{"formula": "gaseous Zn(OH)(Me-amd)", "case": "name: (N,N'-dimethylacetamidinato)(hydroxo)zinc", "xc": "ωB97M-V without VV10//ωB97X-D3(BJ)", "remark": "not checked against measurements", "mean static electronic polarizability ⟨α⟩ [Å³]": 14.0}
{"formula": "gaseous SnF4(NCMe)", "case": "name: (acetonitrile)tetrafluorotin", "xc": "ωB97M-V without VV10//ωB97X-D3(BJ)", "remark": "not checked against measurements", "mean static electronic polarizability ⟨α⟩ [Å³]": 9.46}
{"formula": "gaseous VCl4", "case": "name: vanadium tetrachloride", "xc": "ωB97M-V without VV10//ωB97X-D3(BJ)", "remark": "not checked against measurements", "mean static electronic polarizability ⟨α⟩ [Å³]": 14.3}
{"formula": "gaseous ZnH(NH2)", "case": "name: amidohydridozinc", "xc": "ωB97M-V without VV10//ωB97X-D3(BJ)", "remark": "not checked against measurements", "mean static electronic polarizability ⟨α⟩ [Å³]": 5.46}
{"formula": "gaseous AlH3(OH2)", "case": "name: aquatrihydridoaluminium", "xc": "ωB97M-V without VV10//ωB97X-D3(BJ)", "remark": "not checked against measurements", "mean static electronic polarizability ⟨α⟩ [Å³]": 6.11}
{"formula": "gaseous AsH2(iPr)", "case": "name: isopropylarsine", "xc": "ωB97M-V without VV10//ωB97X-D3(BJ)", "remark": "not checked against measurements", "mean static electronic polarizability ⟨α⟩ [Å³]": 10.8}
{"formula": "gaseous Ni(O2CH)2", "case": "name: bis(formato)nickel", "xc": "ωB97M-V without VV10//ωB97X-D3(BJ)", "remark": "not checked against measurements; a ground state's spin is unsure", "mean static electronic polarizability ⟨α⟩ [Å³]": 8.45}
{"formula": "gaseous Ni(EtCp)", "case": "name: (ethylcyclopentadienyl)nickel", "xc": "ωB97M-V without VV10//ωB97X-D3(BJ)", "remark": "not checked against measurements", "mean static electronic polarizability ⟨α⟩ [Å³]": 15.3}
{"formula": "gaseous Ag(C2H4)", "case": "name: (ethylene)silver", "xc": "ωB97M-V without VV10//ωB97X-D3(BJ)", "remark": "not checked against measurements", "mean static electronic polarizability ⟨α⟩ [Å³]": 13.7}
{"formula": "gaseous Cu(OH)2", "case": "name: dihydroxocopper", "xc": "ωB97M-V without VV10//ωB97X-D3(BJ)", "remark": "not checked against measurements", "mean static electronic polarizability ⟨α⟩ [Å³]": 6.39}
{"formula": "gaseous ZnMe2(OMe2)", "case": "name: (dimethyl ether)dimethylzinc", "xc": "ωB97M-V without VV10//ωB97X-D3(BJ)", "remark": "not checked against measurements", "mean static electronic polarizability ⟨α⟩ [Å³]": 12.8}
{"formula": "gaseous HfCl4(AsH3)", "case": "name: (arsine)tetrachlorohafnium", "xc": "ωB97M-V without VV10//ωB97X-D3(BJ)", "remark": "not checked against measurements", "mean static electronic polarizability ⟨α⟩ [Å³]": 19.2}